{"compound": "wurtzite AlN", "space_group": "P6_3mc", "system": "calcium-germanium pair (Ca_Al–Ge_Al), charge +1, spin 1/2, about C1 symmetry, nucleus: N with 4 Al at 1.86 to 1.91 Å, 2.79 Å from the atom with the most spin", "method": "HSE", "p-orbital spin population in the atom's PAW sphere [electrons]": 0.041}
{"compound": "θ-Al2O3", "space_group": "C2/m", "system": "Hf on Al's site next to N on O's site, charge -1, spin 1/2, on the Al site with 6 O at a mean 1.93 Å and the O site with 4 Al at a mean 1.93 Å, about Cs symmetry, nucleus: O with 3 Al at 1.78 to 1.83 Å, 3.2 Å from the atom with the most spin", "method": "HSE", "p-orbital spin population in the atom's PAW sphere [electrons]": 0.042}
{"compound": "polar orthorhombic HfO2", "space_group": "Pca2_1", "system": "lanthanum-for-hafnium substitution (La_Hf), charge +1, spin 1, about C1 symmetry, nucleus: O with 1 O at 2.08 Å and 4 Hf at 2.20 to 2.30 Å, 6.36 Å from the atom with the most spin", "method": "HSE", "remark": "a lower, rearranged state exists; the defect's images may have set the spin's place; the electron may be partly the host's own", "p-orbital spin population in the atom's PAW sphere [electrons]": 0.331}
{"compound": "ordered Hf0.5Zr0.5O2", "space_group": "Pc", "system": "magnesium-yttrium pair (Mg_Hf–Y_Hf), polar orthorhombic phase, Hf and Zr in alternate (001) planes, charge 0, spin 1/2, about C1 symmetry, nucleus: O with 2 Hf at 2.09 to 2.13 Å, 1 O at 2.17 Å and 1 Zr at 2.21 Å, 2.17 Å from the atom with the most spin", "method": "HSE", "remark": "a lower, rearranged state exists", "p-orbital spin population in the atom's PAW sphere [electrons]": 0.307}
{"compound": "monoclinic ZrO2", "space_group": "P2_1/c", "system": "chromium-for-zirconium substitution (Cr_Zr), charge 0, spin 1, about C1 symmetry, nucleus: O with 1 Cr at 1.79 Å and 2 Zr at 2.25 to 2.27 Å, 1.79 Å from the atom with the most spin", "method": "HSE", "p-orbital spin population in the atom's PAW sphere [electrons]": -0.067}